| Crystal | System | Method | Remark | Minimum H(molecule)–Ru(surface) distance [Å] | Δz of the precursor's Ru from the undisturbed layer's top heavy atom, positive above it [Å] | Adsorbate net charge from Bader analysis [e] |
|---|---|---|---|---|---|---|
| bare Ru(0001) | bis(cyclopentadienyl)ruthenium adsorbed on a full inhibitor layer of bis(dimethylamino)dimethylsilane (bound by SiMe2(NMe2)2 → SiC6H17N2* + ½ H2; 1.9 per nm²), less one molecule per cell,, 1.57 nm² cell | r2SCAN+rVV10 | it binds more strongly between the inhibitors | 2.75 | -0.2 | -0.10 |